formula, symmetry, system, theory, result
NaAlTe3, Pnma, temperature: 300, "Boltzmann equation in PET-MAD, on a structure that the potential relaxed and DFT didn't", share of the lattice thermal conductivity that is tunnelling between modes at 300 K by the Boltzmann equation in a learned potential 12.34 %; share of the heat-carrying phonons' scattering that is by four-phonon collisions at 300 K by the Boltzmann equation in a learned potential 17.4 %; free path beyond which half of the heat is carried at 300 K by the Boltzmann equation in a learned potential 14.3 nm; lattice thermal conductivity along a at 300 K by the Boltzmann equation in a learned potential 1.08 W/(m K); lattice thermal conductivity along b at 300 K by the Boltzmann equation in a learned potential 0.83 W/(m K); lattice thermal conductivity along c at 300 K by the Boltzmann equation in a learned potential 0.60 W/(m K)
triclinic In₃AsSe₆, "P1̄, triclinic", -, "derived from AMSET without the carriers' screening of phonons (r2SCAN's bands fitted to HSE06's, with spin-orbit coupling), and from the phonons' Boltzmann equation (r2SCAN+rVV10)", peak figure of merit with holes at 600 K for the lattice scaled from 300 K 0.56